Calculated properties

* an O vacancy near the interface of Al2O3 on Al0.25Ga0.75N(0001), 2.9 Å into the amorphous Al2O3 from interface 2, the N face, (000-1), of Al0.25Ga0.75N against Al2O3, at a site bonded to 3 Al: DFT-HSE06 (remark: one site in one model; a metastable level; this method missed its lab check) (+1/0) charge transition level above the VBM of Al$_{0.25}$Ga$_{0.75}$N 1.57 eV, (+1/0) charge transition level below the CBM of Al$_{0.25}$Ga$_{0.75}$N 2.14 eV, ε(+1/0) − E$_{VBM}$, a-Al$_2$O$_3$ 2.37 eV, (+1/0) charge transition level below the CBM of amorphous Al$_2$O$_3$ 3.07 eV